[PBEsol] Hf2WMo3N6 [P3m1, trigonal], (0001) biaxial strain, ε = -0.75%: electronic density of states near the Fermi level (within about 0.4 eV) = 0.343 states/eV per atom, energy relative to the unstrained structure = 2.437 meV per atom, mean in-plane stress (negative in compression) = -5.006 GPa